Simulation summary

When the decomposition of surface-bound cyclopentadienyl into an adsorbed CCHCHCHCH ring and one hydrogen adatom on the aluminum-terminated (110) face of Al$_{3}$Ta is calculated with harmonic transition-state theory on rev-vdW-DF2 (remark: this method missed its lab check on barriers), the log10 of the rate constant of the forward reaction in s⁻¹ at 200 °C is -2.2, the log10 of the rate constant of the forward reaction in s⁻¹ at 300 °C is 0.4, the log10 of the rate constant of the forward reaction in s⁻¹ at 400 °C is 2.2 and the base-10 logarithm of the per-site reverse rate constant in s⁻¹ at 300 °C and unit coverages is 7.4.
We ran harmonic transition-state theory on RPBE//rev-vdW-DF2 on the reaction BH3* → BH2* + H* on Cu(111) and found that its log10 of the rate constant of the forward reaction in s⁻¹ at 200 °C is 7.6, its log10 of the rate constant of the forward reaction in s⁻¹ at 300 °C is 8.6, its log10 of the rate constant of the forward reaction in s⁻¹ at 400 °C is 9.3, its base-10 logarithm of the per-site reverse rate constant in s⁻¹ at 300 °C and unit coverages is 11.4 and its log10 of the reactive sticking coefficient at 300 °C is -0.6.
When the surface reaction hfac(ads) + H$_{2}$O(ads) → Hhfac(ads) + OH(ads) on Ir(111) (Hhfac: hexafluoroacetylacetone (enol), hfac: hexafluoroacetylacetonate) is calculated with harmonic transition-state theory on r²SCAN+rVV10//rev-vdW-DF2 (remark: the same calculation in rev-vdW-DF2 missed its lab check on barriers; a lower minimum lies just before the saddle), the log10(k$_{f}$/s⁻¹) at 200 °C, per site at unit coverages is 9.1, the log10(k$_{f}$/s⁻¹) at 300 °C, per site at unit coverages is 9.6 and the log10(k$_{f}$/s⁻¹) at 400 °C, per site at unit coverages is 9.9.
When CHCHCCCH(ads) → CHCCCH(ads) + CH(ads) on IrSi(011) with Si termination, axes b < a < c is calculated with harmonic transition-state theory on RPBE//rev-vdW-DF2, the log10 of the rate constant of the forward reaction in s⁻¹ at 200 °C is -6.6, the log10 of the rate constant of the forward reaction in s⁻¹ at 300 °C is -3.2, the log10 of the rate constant of the forward reaction in s⁻¹ at 400 °C is -0.8 and the base-10 logarithm of the per-site reverse rate constant in s⁻¹ at 300 °C and unit coverages is 10.0.
We ran harmonic transition-state theory on optB88-vdW//rev-vdW-DF2 on the reaction MoF5* + Si* → MoF4* + SiF* on Mo(110) (remark: the same calculation in rev-vdW-DF2 missed its lab check on barriers) and found that its log10(k$_{f}$/s⁻¹) at 200 °C, per site at unit coverages is 5.4, its log10(k$_{f}$/s⁻¹) at 300 °C, per site at unit coverages is 6.8, its log10(k$_{f}$/s⁻¹) at 400 °C, per site at unit coverages is 7.7 and its base-10 logarithm of the per-site reverse rate constant in s⁻¹ at 300 °C and unit coverages is -0.7.
When the reaction Ru(cod)* + O* → Ru* + cyclo[CH(O)CH2CH2CHCHCH2CH2CH]* on Ru(0001) (cod: 1,5-cyclooctadiene) is calculated with harmonic transition-state theory on rev-vdW-DF2 (remark: this method missed its lab check on barriers; the saddle is only one stage's, and another may be higher; the barrier may be too low, as DFT didn't follow the whole path; DFT didn't follow the whole path), the log10(k$_{f}$/s⁻¹) at 200 °C, per site at unit coverages is -15.3, the log10(k$_{f}$/s⁻¹) at 300 °C, per site at unit coverages is -10.5, the log10(k$_{f}$/s⁻¹) at 400 °C, per site at unit coverages is -7.1 and the base-10 logarithm of the per-site reverse rate constant in s⁻¹ at 300 °C and unit coverages is -1.9.
We ran harmonic transition-state theory on optB88-vdW//rev-vdW-DF2 on dissociation of adsorbed SiH$_{2}$ into SiH* and H* on Si-terminated TaSi$_{2}$(10-12) (remark: the same calculation in rev-vdW-DF2 missed its lab check on barriers) and found that its log10 of the rate constant of the forward reaction in s⁻¹ at 200 °C is 12.9, its log10 of the rate constant of the forward reaction in s⁻¹ at 300 °C is 13.0, its log10 of the rate constant of the forward reaction in s⁻¹ at 400 °C is 13.0 and its base-10 logarithm of the per-site reverse rate constant in s⁻¹ at 300 °C and unit coverages is 11.0.
We ran harmonic transition-state theory on rev-vdW-DF2 on the bond scission of adsorbed SiFN(CH$_{3}$)$_{2}$ that gives N(CH$_{3}$)$_{2}$* and SiF* on the Si-terminated (110) surface of Mo$_{3}$Si (remark: this method missed its lab check on barriers) and found that its log10 of the rate constant of the forward reaction in s⁻¹ at 200 °C is 6.1, its log10 of the rate constant of the forward reaction in s⁻¹ at 300 °C is 7.5, its log10 of the rate constant of the forward reaction in s⁻¹ at 400 °C is 8.5 and its base-10 logarithm of the per-site reverse rate constant in s⁻¹ at 300 °C and unit coverages is 10.2.
When CH$_{2}$CH* dissociation to CH$_{2}$C* + H* over ε-TaN(10-11) with N termination is calculated with harmonic transition-state theory on rev-vdW-DF2 (remark: this method missed its lab check on barriers), the log10 of the rate constant of the forward reaction in s⁻¹ at 200 °C is 4.5, the log10 of the rate constant of the forward reaction in s⁻¹ at 300 °C is 6.2, the log10 of the rate constant of the forward reaction in s⁻¹ at 400 °C is 7.4 and the base-10 logarithm of the per-site reverse rate constant in s⁻¹ at 300 °C and unit coverages is 1.9.
We ran harmonic transition-state theory on r²SCAN+rVV10//rev-vdW-DF2 on the reaction CHNH2* → NH2* + CH* on Al/Ni-terminated NiAl(110) (remark: the same calculation in rev-vdW-DF2 missed its lab check on barriers) and found that its log10 of the rate constant of the forward reaction in s⁻¹ at 200 °C is 4.8, its log10 of the rate constant of the forward reaction in s⁻¹ at 300 °C is 6.4, its log10 of the rate constant of the forward reaction in s⁻¹ at 400 °C is 7.6 and its base-10 logarithm of the per-site reverse rate constant in s⁻¹ at 300 °C and unit coverages is 1.2.
When CpTiCl3* + AlI$_{2}$* → CpTiCl2* + AlClI$_{2}$* on the Al-terminated Al$_{3}$Ti(110) surface is calculated with harmonic transition-state theory on optB88-vdW//rev-vdW-DF2 (remark: the same calculation in rev-vdW-DF2 missed its lab check on barriers; the program warned about an electronic state; the path may rise further; only an estimate, as no saddle converged), the log10(k$_{f}$/s⁻¹) at 200 °C, per site at unit coverages is 10.9, the log10(k$_{f}$/s⁻¹) at 300 °C, per site at unit coverages is 11.1, the log10(k$_{f}$/s⁻¹) at 400 °C, per site at unit coverages is 11.3 and the base-10 logarithm of the per-site reverse rate constant in s⁻¹ at 300 °C and unit coverages is 4.7.
When the elementary step Si$_{2}$H$_{6}$(ads) + F(ads) → SiH$_{3}$SiH$_{2}$(ads) + HF(ads) on C54-TiSi$_{2}$(111) with Si termination is calculated with harmonic transition-state theory on RPBE//rev-vdW-DF2, the log10(k$_{f}$/s⁻¹) at 200 °C, per site at unit coverages is -4.9, the log10(k$_{f}$/s⁻¹) at 300 °C, per site at unit coverages is -1.8, the log10(k$_{f}$/s⁻¹) at 400 °C, per site at unit coverages is 0.4 and the base-10 logarithm of the per-site reverse rate constant in s⁻¹ at 300 °C and unit coverages is 3.9.
We ran harmonic transition-state theory on optB88-vdW//rev-vdW-DF2 on the reaction SiH3SiHSiH3* → SiH3SiH* + SiH3* on Si-terminated NiSi2(111) (remark: the same calculation in rev-vdW-DF2 missed its lab check on barriers) and found that its log10 of the rate constant of the forward reaction in s⁻¹ at 200 °C is 5.4, its log10 of the rate constant of the forward reaction in s⁻¹ at 300 °C is 6.6, its log10 of the rate constant of the forward reaction in s⁻¹ at 400 °C is 7.3 and its base-10 logarithm of the per-site reverse rate constant in s⁻¹ at 300 °C and unit coverages is 4.8.
We ran harmonic transition-state theory on r²SCAN+rVV10//rev-vdW-DF2 on the reaction N2* → 2 N* on Si-terminated hexagonal MoSi2(10-11) (remark: the same calculation in rev-vdW-DF2 missed its lab check on barriers; the surface itself rearranges) and found that its log10 of the rate constant of the forward reaction in s⁻¹ at 200 °C is 5.0, its log10 of the rate constant of the forward reaction in s⁻¹ at 300 °C is 6.3 and its log10 of the rate constant of the forward reaction in s⁻¹ at 400 °C is 7.2.
When the reaction CHC* → C2* + H* on Rh(111) is calculated with harmonic transition-state theory on r²SCAN+rVV10//rev-vdW-DF2 (remark: the same calculation in rev-vdW-DF2 missed its lab check on barriers; the slab's lower magnetic state isn't used), the log10 of the rate constant of the forward reaction in s⁻¹ at 200 °C is 0.7, the log10 of the rate constant of the forward reaction in s⁻¹ at 300 °C is 2.9, the log10 of the rate constant of the forward reaction in s⁻¹ at 400 °C is 4.5 and the base-10 logarithm of the per-site reverse rate constant in s⁻¹ at 300 °C and unit coverages is 6.4.
When NH_ads + O_ads -> OH_ads + N_ads on RuAl(100) (Al-terminated) is calculated with harmonic transition-state theory on r²SCAN+rVV10//rev-vdW-DF2 (remark: the same calculation in rev-vdW-DF2 missed its lab check on barriers; a lower minimum lies just before the saddle), the log10(k$_{f}$/s⁻¹) at 200 °C, per site at unit coverages is 6.8, the log10(k$_{f}$/s⁻¹) at 300 °C, per site at unit coverages is 7.8 and the log10(k$_{f}$/s⁻¹) at 400 °C, per site at unit coverages is 8.5.
We ran harmonic transition-state theory on optB88-vdW//rev-vdW-DF2 on the reaction Al(CH3CH(CH2)CH3)3Cl* → Al(CH3CH(CH2)CH3)3* + Cl* on Al/Sc-terminated Al3Sc(111) (remark: the same calculation in rev-vdW-DF2 missed its lab check on barriers; only an estimate, as no saddle converged) and found that its log10 of the rate constant of the forward reaction in s⁻¹ at 200 °C is 10.7, its log10 of the rate constant of the forward reaction in s⁻¹ at 300 °C is 11.1, its log10 of the rate constant of the forward reaction in s⁻¹ at 400 °C is 11.3 and its base-10 logarithm of the per-site reverse rate constant in s⁻¹ at 300 °C and unit coverages is 8.0.
We ran harmonic transition-state theory on optB88-vdW//rev-vdW-DF2 on the reaction Al(N(CH3)2)3Cl* → Al(N(CH3)2)3* + Cl* on Al/Co-terminated CoAl(110) (remark: the same calculation in rev-vdW-DF2 missed its lab check on barriers) and found that its log10 of the rate constant of the forward reaction in s⁻¹ at 200 °C is 8.0, its log10 of the rate constant of the forward reaction in s⁻¹ at 300 °C is 8.9, its log10 of the rate constant of the forward reaction in s⁻¹ at 400 °C is 9.6 and its base-10 logarithm of the per-site reverse rate constant in s⁻¹ at 300 °C and unit coverages is 1.9.
We ran harmonic transition-state theory on optB88-vdW//rev-vdW-DF2 on PF$_{2}$O* → PF$_{2}$* + O* on Pt(111) (remark: the same calculation in rev-vdW-DF2 missed its lab check on barriers) and found that its log10 of the rate constant of the forward reaction in s⁻¹ at 200 °C is -9.5, its log10 of the rate constant of the forward reaction in s⁻¹ at 300 °C is -5.6, its log10 of the rate constant of the forward reaction in s⁻¹ at 400 °C is -2.9 and its base-10 logarithm of the per-site reverse rate constant in s⁻¹ at 300 °C and unit coverages is 2.0.
We ran harmonic transition-state theory on RPBE//rev-vdW-DF2 on the reaction SiF2CH3* → CH3* + SiF2* on Si-terminated Mo5Si3(110) and found that its log10 of the rate constant of the forward reaction in s⁻¹ at 200 °C is 2.1, its log10 of the rate constant of the forward reaction in s⁻¹ at 300 °C is 4.0, its log10 of the rate constant of the forward reaction in s⁻¹ at 400 °C is 5.2 and its base-10 logarithm of the per-site reverse rate constant in s⁻¹ at 300 °C and unit coverages is 4.3.
When the elementary step CH$_{3}$CH(CH$_{2}$)NC(CH$_{2}$)NC(CH$_{3}$)CH$_{3}$* → CH$_{3}$CH(CH$_{2}$)NC(CH$_{2}$)N* + CH$_{3}$CCH$_{3}$* on NiSi(111) with mixed Ni/Si termination is calculated with harmonic transition-state theory on rev-vdW-DF2 (remark: this method missed its lab check on barriers; the surface itself rearranges), the log10 of the rate constant of the forward reaction in s⁻¹ at 200 °C is 5.9, the log10 of the rate constant of the forward reaction in s⁻¹ at 300 °C is 7.5 and the log10 of the rate constant of the forward reaction in s⁻¹ at 400 °C is 8.7.
When CH$_{3}$ loss from Si(CH$_{3}$)(OC(CH$_{3}$)(CHC(CH$_{3}$)(O)))* on Co(0001) to give SiOC(CH$_{3}$)(CHC(CH$_{3}$)(O))* and CH$_{3}$* is calculated with harmonic transition-state theory on rev-vdW-DF2 (remark: this method missed its lab check on barriers), the log10 of the rate constant of the forward reaction in s⁻¹ at 200 °C is -5.4, the log10 of the rate constant of the forward reaction in s⁻¹ at 300 °C is -2.1, the log10 of the rate constant of the forward reaction in s⁻¹ at 400 °C is 0.1 and the base-10 logarithm of the per-site reverse rate constant in s⁻¹ at 300 °C and unit coverages is 3.7.
We ran harmonic transition-state theory on r²SCAN+rVV10//rev-vdW-DF2 on formation of cyclo[CH(SiCl$_{2}$)CHCHCHCH]* and Cl* from cyclo[CH(SiCl$_{3}$)CHCHCHCH]* on the CoSi(100) facet with Co/Si termination (remark: the same calculation in rev-vdW-DF2 missed its lab check on barriers; DFT didn't follow the whole path; the slab's lower magnetic state isn't used) and found that its log10 of the rate constant of the forward reaction in s⁻¹ at 200 °C is 4.2, its log10 of the rate constant of the forward reaction in s⁻¹ at 300 °C is 5.6, its log10 of the rate constant of the forward reaction in s⁻¹ at 400 °C is 6.5, its base-10 logarithm of the per-site reverse rate constant in s⁻¹ at 300 °C and unit coverages is -4.8 and its log10 of the reactive sticking coefficient at 300 °C is 0.0.
When cyclo[CH(SiH$_{3}$)CHCHCHCH]* → cyclo[CH(SiH$_{2}$)CHCHCHCH]* + H* on CsCl-type RuSi(110) with mixed Ru/Si termination is calculated with harmonic transition-state theory on rev-vdW-DF2 (remark: this method missed its lab check on barriers; it probably has a faster way to split), the log10 of the rate constant of the forward reaction in s⁻¹ at 200 °C is 10.9, the log10 of the rate constant of the forward reaction in s⁻¹ at 300 °C is 11.3, the log10 of the rate constant of the forward reaction in s⁻¹ at 400 °C is 11.6, the base-10 logarithm of the per-site reverse rate constant in s⁻¹ at 300 °C and unit coverages is 10.5 and the log10 of the reactive sticking coefficient at 300 °C is 0.0.